Hg5ZnS5Te (Cm), on the lattice of Pb5ZnS5Te / DFT (PBEsol) / calculated electronic band gap 0.0 eV
Al4BAs5 (R3m, no. 160) / HSE06 hybrid DFT / average volume per atom 21 Å³ per atom
Mg2Pd3Sb (P-3m1, no. 164), +1.2% (0001) biaxial strain / HSE06 hybrid DFT (remark: doubtful) / strain energy 3.298 meV per atom
Ag2CdSnBr6 (R3), on the lattice of Na2CdSnBr6 / DFT (PBEsol) (remark: without LO-TO splitting) / highest optical phonon frequency at Γ 138 cm⁻¹
ScAg2Ga2 (I4/mmm), on the lattice of YAg2Ga2 / DFT (PBEsol) / DOS near EF (about ±0.2 eV) 0.579 states/eV per atom
ScCo3B2 (P6/mmm, no. 191), ε = +3% along [11-20], all other strain components zero / TM / calculated electronic band gap 0.0 eV
Cs2AlH5 (P4/mmm, no. 123) / PET-MAD-S 1.6 (machine-learned potential) / lowest ω_opt(Γ) (< 0 if imaginary) -68.99 cm⁻¹
2H-niobium diselenide (P6_3/mmc, no. 194), [1-100], [0001] shear strain component = +1.5% / HISS / calculated electronic band gap 0.0 eV [experiment: unstrained NbSe2 (P63/mmc): band gap 0 eV (a metal, no gap)]